DFT results

With r2SCAN+SOC, we obtain for tetragonal Sc2Rh4CuPtB2 in I4/mmm, no. 139 a N(E) within ~0.4 eV of EF of 0.370 states/eV per atom.